DFT results

r2SCAN on r2SCAN+rVV10 geometries gives a surface Si atom (bonded to H, Si and Ge, and to C of the adsorbate; 0.1 Å above the adsorbate-free surface's top heavy atom) beside reacted C2H2 (inserted into a surface Ge-Si bond) on hydrogen-passivated Si0.5Ge0.5(100)-2×1 surface (one H on each dimer atom) (adsorbed at an areal density of 0.82/nm²) (remark: one random arrangement of the alloy; other products may be lower) a Bader charge of Si (ground state) of 1.44 e and a Bader charge of Si (with the core hole, counting its charge) of 0.38 e.

r²SCAN gives a complex of Y replacing Hf and a Si antisite on the Hf site in hafnon (hafnium(IV) silicate) (charge -1, atom: Si with 5 O at 1.72 to 1.98 Å and 1 Si at 2.59 Å, part of the defect) a Bader charge of Si (ground state) of 3.18 e and a change in the Bader charge of Si (from the perfect crystal) of -0.01 e.

r2SCAN on r2SCAN+rVV10 geometries predicts that a surface Si atom (bonded to 3 C, and to S of the adsorbate; 0.1 Å above the adsorbate-free surface's top heavy atom) beside reacted H2S (split into SH (on Si) and H (on C)) on clean hexagonal 4H-SiC(11-20) (adsorbed at an areal density of 0.93/nm²) (remark: other products may be lower) has a Bader charge of Si (ground state) of 2.75 e and a Bader charge of Si (with the core hole, counting its charge) of 1.69 e.

r2SCAN on r2SCAN+rVV10 geometries predicts that a Si atom (in a molecule with no bond to the surface; bonded to H and 3 N) of intact adsorbed SiH(NMe2)3 on hydroxyl-covered (0001) face of alpha-Al2O3 bearing 15.3 bridged OH groups per square nanometre (adsorbed at an areal density of 0.73/nm²) has a Bader charge of Si (ground state) of 2.97 e, a Bader charge of Si (with the core hole, counting its charge) of 2.71 e and an adsorbate's gain of Bader electrons with the core hole (which overstates the charge transfer) of 0.07.

r²SCAN gives a Si atom (bonded to 4 O at 1.61 to 1.62 Å; 4.3 Å into the amorphous SiO2 from the electrode's outer plane) in a stack of amorphous SiO2 sandwiched between two Pt(111) electrodes (remark: one small model of the interface; the stack has a lower, rebuilt form) a Bader charge of Si (ground state) of 3.37 e and a gain of electrons on the atom with a core hole (in the bands within about 1 eV of the Fermi level) of 0.00.

r²SCAN predicts that an added Si atom (bonded to 4 O at 1.70 to 1.94 Å; 2.8 Å into the monoclinic HfO2(010) from the electrode's outer plane) at Si on Hf's site (2.8 Å into the monoclinic HfO2(010) from the electrode's outer plane) in a stack of monoclinic HfO2(010) between W(110) electrodes (remark: one small model of the interface; includes a wider rearrangement of the stack; atoms move off their sites) has a Bader charge of Si (ground state) of 2.24 e and a gain of electrons on the atom with a core hole (in the bands within about 1 eV of the Fermi level) of 0.02.

r2SCAN on r2SCAN+rVV10 geometries gives a surface Si atom (bonded to H and 2 Si, and to N of the adsorbate; 0.1 Å above the adsorbate-free surface's top heavy atom) beside intact adsorbed NH2 on 2×1-reconstructed Si(100) slab with both atoms of every dimer singly H-terminated (adsorbed at an areal density of 0.85/nm²) (remark: at best metastable, as a reacted form is lower; a bond of the surface opens) a Bader charge of Si (ground state) of 1.48 e and a Bader charge of Si (with the core hole, counting its charge) of 0.36 e.

r2SCAN on r2SCAN+rVV10 geometries predicts that a surface Si atom (bonded to 4 Ni and Si, and to C of the adsorbate; 0.2 Å above the adsorbate-free surface's top heavy atom) beside intact adsorbed HCHO on clean NiSi(010) slab (Miller indices referred to the Pnma cell with b shortest) (adsorbed at an areal density of 0.89/nm²) (remark: the thin slab distorts; the surface is metastable, as it has a lower form) has a Bader charge of Si (ground state) of 0.85 e and a Bader charge of Si (with the core hole, counting its charge) of -0.11 e.

r2SCAN on r2SCAN+rVV10 geometries gives a surface Si atom (bonded to 2 Si and 3 Ti, and to N of the adsorbate; 0.1 Å below the adsorbate-free surface's top heavy atom) beside intact adsorbed NH on clean C54-TiSi2(001) (adsorbed at an areal density of 0.64/nm²) (remark: the thin slab distorts; the surface is metastable, as it has a lower form) a Bader charge of Si (ground state) of 0.11 e and a Bader charge of Si (with the core hole, counting its charge) of -0.49 e.

r2SCAN on r2SCAN+rVV10 geometries predicts that a Si atom (in Cl5Si2; bonded to 2 Cl and Si, and to 2 Cu of the surface) of reacted Si2Cl6 (split into Cl5Si2 (on Cu) and Cl (on Cu)) on bare Cu(100) (coverage 0.99 per nm²) (remark: other products may be lower) has a Bader charge of Si (ground state) of 1.45 e, a Bader charge of Si (with the core hole, counting its charge) of 0.48 e and an adsorbate's gain of Bader electrons with the core hole (which overstates the charge transfer) of 1.01.

r2SCAN on r2SCAN+rVV10 geometries gives a Si atom (bonded to 3 C and Cl) of intact adsorbed SiMe3Cl on clean (111) surface of platinum (adsorbed at an areal density of 0.94/nm²) (remark: at best metastable, as a reacted form is lower) a Bader charge of Si (ground state) of 2.79 e, a Bader charge of Si (with the core hole, counting its charge) of 1.87 e and an adsorbate's gain of Bader electrons with the core hole (which overstates the charge transfer) of 0.38.